gas-phase reaction MoOCl3 → MoOCl2 + Cl by ωB97M-V//PBE0-D3(BJ) -> BDE_298 314.5 kJ mol⁻¹, Gibbs energy change on reaction at 298 K and 1 bar 276 kJ mol⁻¹, Gibbs energy change on reaction at 500 K and 1 bar 250 kJ mol⁻¹, Gibbs energy change on reaction at 700 K and 1 bar 223 kJ mol⁻¹